formula & symmetry & case & theory & remark & result & observed \\
\hline
an adatom of In on free-standing monolayer 2H-WSe2 & - & - & dielectric-dependent range-separated hybrid r2SCAN & a charge is only barely stable; such values missed their lab check & (-/0) thermodynamic transition level above the valence band edge 2.52 eV; (-/0) thermodynamic transition level below the conduction band edge 0.06 eV; CTL (0/-1) w.r.t. vacuum -3.25 eV & - \\
α-aluminum oxide & R$\bar{3}$c & Nb dopant on an Al site & HSE06 & less sure for a partly filled d or f shell; the host's gap may be too narrow & (+/2+) thermodynamic transition level above the valence band edge 3.57 eV; (+/2+) thermodynamic transition level below the conduction band edge 4.54 eV; (0/+) thermodynamic transition level above the valence band edge 4.71 eV; (0/+) thermodynamic transition level below the conduction band edge 3.40 eV; (-/0) thermodynamic transition level above the valence band edge 6.16 eV; (-/0) thermodynamic transition level below the conduction band edge 1.95 eV & - \\
rutile titanium dioxide & - & Cr in an interstitial position & HSE06 & a lower state may be missing; less sure for a partly filled d or f shell; the host's gap is unsure; this method missed its lab check & (3+/4+) thermodynamic transition level above the valence band edge 1.23 eV; (3+/4+) thermodynamic transition level below the conduction band edge 2.18 eV; (+/3+) thermodynamic transition level above the valence band edge 3.25 eV; (+/3+) thermodynamic transition level below the conduction band edge 0.16 eV; (0/+) thermodynamic transition level above the valence band edge 3.29 eV; (0/+) thermodynamic transition level below the conduction band edge 0.12 eV & - \\
Ag adatom on free-standing monolayer black phosphorus & - & - & HSE06 & such values missed their lab check & (0/+) thermodynamic transition level above the valence band edge 0.93 eV; (0/+) thermodynamic transition level below the conduction band edge 0.66 eV; CTL (+1/0) w.r.t. vacuum -4.52 eV & - \\
B-tantala & - & W in an interstitial position & r2SCAN with HSE06 band edges & a lower state may be missing; spin-orbit coupling matters here, and is left out; less sure for a partly filled d or f shell; a charge may not be stable; the host's gap is unsure & (+/2+) thermodynamic transition level above the valence band edge 3.45 eV; (+/2+) thermodynamic transition level below the conduction band edge 1.29 eV; (0/+) thermodynamic transition level above the valence band edge 3.66 eV; (0/+) thermodynamic transition level below the conduction band edge 1.08 eV & - \\
hafnium silicate & I4$_{1}$/amd & In dopant on a Si site & HSE06 & a charge may not be stable; the carriers may be the host's own; the host's gap may be too narrow; not checked against measurements & (2+/3+) thermodynamic transition level above the valence band edge 0.22 eV; (2+/3+) thermodynamic transition level below the conduction band edge 7.00 eV & - \\
zinc-blende Ge$_{0.5}$Si$_{0.5}$ & F$\bar{4}$3m & Al dopant on a Si site & r2SCAN with HSE06 band edges + a hydrogenic model with r2SCAN's band mass & this method missed its lab check & (-/0) thermodynamic transition level above the valence band edge 0.03 eV; (-/0) thermodynamic transition level below the conduction band edge 1.06 eV & - \\
F-for-N substitution in a suspended h-BN monolayer & - & - & HSE06 & such values missed their lab check & (+/2+) thermodynamic transition level above the valence band edge -0.05 eV; CTL (+2/+1) w.r.t. vacuum -6.61 eV; (0/+) thermodynamic transition level above the valence band edge -0.03 eV; CTL (+1/0) w.r.t. vacuum -6.60 eV; (-/0) thermodynamic transition level above the valence band edge 5.47 eV; CTL (0/-1) w.r.t. vacuum -1.10 eV & - \\
Mn substituting for Hf in free-standing monolayer 1T-HfS$_{2}$ & - & - & r2SCAN+rVV10 & such values missed their lab check & (-/0) thermodynamic transition level above the valence band edge 1.04 eV; (-/0) thermodynamic transition level below the conduction band edge 0.59 eV; CTL (0/-1) w.r.t. vacuum -5.67 eV; (2-/-) thermodynamic transition level above the valence band edge 1.67 eV; (2-/-) thermodynamic transition level below the conduction band edge -0.04 eV; CTL (-1/-2) w.r.t. vacuum -5.04 eV & - \\
cubic Y2O3 & Ia-3 & interstitial As & G0W0 from r2SCAN + r2SCAN relaxation energies & a lower state may be missing; an unsure finite-size correction; the host's gap may be too narrow; not converged with the cell's size; not checked against measurements & (3+/5+) thermodynamic transition level above the valence band edge 0.80 eV; (+/3+) thermodynamic transition level above the valence band edge 3.10 eV & - \\
2H-tungsten disulfide & P6$_{3}$/mmc & Na dopant on a W site & G0W0 from r2SCAN + r2SCAN+rVV10 relaxation energies & a charge may not be stable; an unsure finite-size correction; a doubtful quasiparticle; not converged with the cell's size; not checked against measurements & (3-/2-) thermodynamic transition level above the valence band edge 1.70 eV & - \\
indium nitride & - & W in an interstitial position & HSE06 & an unsure finite-size correction; a lower state may be missing; spin-orbit coupling matters here, and is left out; a less sure level; may be too deep; less sure for a partly filled d or f shell; the guest may have taken a host atom's site; this method missed its lab check & (5+/6+) thermodynamic transition level above the valence band edge 0.48 eV; (5+/6+) thermodynamic transition level below the conduction band edge 0.19 eV & - \\
α-germanium selenide & - & As dopant on a Ge site & HSE06 & this method missed its lab check & (-/+) thermodynamic transition level above the valence band edge 0.95 eV; (-/+) thermodynamic transition level below the conduction band edge 0.42 eV & - \\
O_i in a-In-Ga-Zn-O (In:Ga:Zn = 1:2:1) & - & at a site where it rests at charge 0 as a peroxide ion, with O bonded to Zn at 2.04 Å, Zn at 2.04 Å, Zn at 2.05 Å, and O bonded to Ga at 2.01 Å, In at 2.20 Å & HSE06 & a learned potential made the glass; not checked against measurements, and a related check on crystals missed; one site in one model; includes a lasting rearrangement of the glass & (2-/0) thermodynamic transition level above the valence band edge 1.58 eV & - \\
HfZrO4 & Cmmm & C on Hf's site & DD-RSH-CAM & - & (0/+) thermodynamic transition level above the valence band edge 1.68 eV; (0/+) thermodynamic transition level below the conduction band edge 4.77 eV; (2-/0) thermodynamic transition level above the valence band edge 5.16 eV; (2-/0) thermodynamic transition level below the conduction band edge 1.30 eV & - \\
silicon & - & Co on a lattice site, in its lowest form at each charge & HSE06 & - & (-/0) thermodynamic transition level above the valence band edge 0.56 eV; rate of change with pressure of E$_{T}$ − E$_{V}$ for the (0/-1) level 4 meV/GPa; d(E$_{C}$ − E$_{T}$)/dp, 0/-1 level -22 meV/GPa & Si (Fd-3m): defect level above the valence band 0.39 eV (for Co, acceptor) \\